{"formula": "InAlN2", "sg": "R3m", "case": "+1.6% biaxial strain in the (10-10) plane", "xc": "PET-OMat-S (machine-learned potential)", "E_strain [meV atom⁻¹]": 6.324, "average in-plane stress (tensile positive) [GPa]": 4.713}
{"formula": "In3AsS3", "sg": "Cm", "case": "+4.5% axial strain along [001] at fixed cross-section", "xc": "r2SCAN", "E_strain [meV atom⁻¹]": 10.12, "longitudinal stress in uniaxial tension (+) or compression (−) [GPa]": 2.491}